Simulation summary

Within PBEsol on HSE06 geometries, Cd on Ga's site next to Mn on Ga's site in wurtzite GaN (space group P63mc) (charge +1, spin 1, about Cs symmetry, nucleus: Ga with 4 N at 1.88 to 2.05 Å, 3.26 Å from the atom with the most spin, mean of 2 alike) (remark: the isotropic part lacks core polarization) is found to have an isotropic hf interaction constant a of ⁶⁹Ga of 23.2 MHz and a ⁶⁹Ga anisotropic hyperfine parameter b (A∥ = a + 2b) of 2.07 MHz.
Mo on Ga's site in beta-Ga2O3 (space group C2/m) (charge +2, spin 1/2, on the Ga site with 6 O at a mean 2.00 Å, about Cs symmetry, nucleus: Ga with 6 O at 1.91 to 2.11 Å, 3.14 Å from the atom with the most spin, mean of 2 alike) was studied in r2SCAN on HSE06 geometries (remark: the isotropic part lacks core polarization; in a test radical the isotropic part was over 25% off the all-electron value), where its isotropic hf interaction constant a of ⁶⁹Ga equals 165 MHz and its ⁶⁹Ga anisotropic hyperfine parameter b (A∥ = a + 2b) equals 3.52 MHz.